Simulation summary

NaAgBiCl₆ (space group C2/c, #15) was studied in r2SCAN+rVV10, where its field gradient Vzz (Na) equals 0.45 ×10²¹ V/m², its field gradient's asymmetry (Na) equals 0.96, its quadrupole coupling size (Na) equals 1.13 MHz, its highest NQR line (Na) equals 0.647 MHz, its field gradient Vzz (Ag) equals 12.5 ×10²¹ V/m² and its field gradient's asymmetry (Ag) equals 0.03.

Within r2SCAN, CsCl-type LuZn is found to have a nearest neighbours (Lu–Zn) of 3.00 Å.